DFT results

LDA run on InTe (P-6m2, #187), sheet, 2-layer (remark: doubtful) finished: electron affinity χ = 4.3 eV
PBE run on CoNiSi4 (R-3m, #166), Mn substitutional on Co (Mn_Co), 1 out of 4 finished: DOS near E_F (about ±0.4 eV) = 0.309 states/eV per atom
LDA run on (010) GaAl3As4 surface (Cm, #8), 6.0 Å thick layer finished: valence band maximum below the vacuum level = 5.6 eV
revTPSS run on NaCuO2 (C2/m, #12), F substitutional on O (F_O), with 16.7% fluorine finished: cell spin magnetic moment = 1 μB, largest on-site spin moment = 0.296 μB
SevenNet-l3i5 (machine-learned potential) run on YScGa2N4 (P2/m, #10) finished: bulk modulus B_0 = 187 GPa
PBEsol run on Cs2Pd2PtS4 (Fmmm, #69) finished: bulk modulus B_0 = 23 GPa
r2SCAN run on ScGaYAlN4 (Pm, #6), neutral Y-on-Sc antisite (Y_Sc), calculated in a cell of 32 atoms finished: average displacement of first-nearest-neighbor atoms away from the defect site = 0.123 Å, maximum host-atom displacement = 0.136 Å
PET-OMAD-S (machine-learned potential) run on HfZrN2 (P4/mmm, #123) finished: lowest zone-center optical phonon frequency (negative if imaginary) = 172.0 1/cm
PBE+D3(BJ) run on MoReS4 (Pm, #6), sheet, 2-layer finished: energy of cleavage = 0.6 J m⁻²
PBEsol+SOC run on rock-salt PbTe, Sb substitutional on Pb (Sb_Pb), with 25% antimony (remark: doubtful) finished: cell spin magnetic moment = 0.000 μB, largest on-site spin moment = 0.000 μB
HSEsol run on Zn2PI, S substitutional on P (S_P) in a sheet, 1 out of 9 (remark: doubtful) finished: valence band maximum below the vacuum level = 4.3 eV
PBE run on LaNi2SnSi (I4mm, #107), As substitutional on Si (As_Si), 1 out of 5 finished: unit-cell parameter a = 4.288 Å, c = 10.25 Å, avg. dopant–NN distance (4 neighbors) = 2.445 Å, relative change in mean atomic volume = 0.495 %
PBEsol run on LaBiO3 (R3c, #161), Ge substitutional on Bi (Ge_Bi), 1 out of 6 finished: unit-cell parameter a = 6.215 Å, c = 14.48 Å, avg. dopant–NN distance (6 neighbors) = 2.209 Å, relative change in mean atomic volume = -2.971 %
PBE+D3(BJ) run on 2H-VS2 (P63/mmc, #194), sheet, 2-layer finished: DOS near E_F (about ±0.2 eV) = 0.343 states/eV per atom, electron spin polarization in an energy window around E_F = -23.88 %, largest on-site spin moment = 0.800 μB
rSCAN run on tetragonal ZrOS (P4/nmm), (100) surface, 5.4 Å film (remark: doubtful: it includes the strain energy of another functional's geometry) finished: E_surf = 1.1 J m⁻²
PBE run on GaAlNP (P3m1), (11-20) surface, 3.5 Å film finished: electron affinity χ = 3.2 eV
PBE run on NiS (Fm-3m, #225) (remark: doubtful: it includes the strain energy of another functional's geometry) finished: formation energy from the elements = -0.2 eV per atom; vs measured: NiS (millerite, R3m): formation enthalpy = -82 kJ/mol, or -0.425 eV/atom (298.15 K)
PBEsol run on (100) GaAl4P5 surface (I-4, #82), 17.4 Å thick layer finished: calculated smallest direct gap = 1.150 eV
PBE run on Ba4BiSb (I4mm), (100) surface, 8.0 Å film finished: E_surf = 0.4 J m⁻²
LAK run on (100) rutile GeO2 surface, 11.1 Å thick layer finished: electron affinity χ = 5.9 eV
r2SCAN run on MgV2O6 (C2/m), neutral Mg-on-V antisite, 27-atom cell, from the pure elements finished: energy of formation = 5.0 eV
RPBE run on Li2Si (R-3m, #166) finished: DOS near E_F (about ±0.4 eV) = 0.201 states/eV per atom
PBE run on CSi7 (Amm2), neutral Si-on-C antisite, 32-atom cell, Si-rich (remark: doubtful: it includes the strain energy of another functional's geometry) finished: energy of formation = 0.2 eV
PBEsol run on (11-20) GeSiCSn surface (R3m, #160), 3.7 Å thick layer finished: valence band maximum below the vacuum level = 5.0 eV
PET-OMat-S (machine-learned potential) run on (010) WPtNi surface (Imm2, #44), 7.5 Å thick layer finished: E_surf = 2.9 J m⁻²
PBEsol run on (0001) SnAl2 surface (P6222, #180), 13.0 Å thick layer finished: WF = 4.0 eV
WC run on Cd2Zn2SeTe3 (Pmm2) finished: effective mass of electrons = 0.07 m_0
LDA run on (11-20) PbAl2HfO6 surface (P-3m1, #164), 3.5 Å thick layer finished: electron affinity χ = 2.9 eV
optB88-vdW run on Ge2STe (Cm) finished: calculated E_g = 0.7 eV
GFN1-xTB (tight binding) run on Al3Ga2P4Sb (Cm, #8) finished: maximum zone-centre phonon frequency ω_max of the modelled cell = 426.3 1/cm, enthalpy of mixing ΔH_mix from the Imm2 end members Ga5P4Sb and Al5P4Sb = -43.41 meV/atom
r2SCAN run on Li3PS4 (Fmm2, #42), Si substitutional on P (Si_P), biaxially strained by -0.75% in the ordered crystal's own (110) plane, 1 out of 4 (remark: doubtful: it includes the strain energy of another functional's geometry) finished: substitution energy E_sub = 0.2 eV
SevenNet-l3i5 (machine-learned potential) run on In3Al2As2Sb3 (Imm2, #44) finished: mean atomic volume = 31 Å3/atom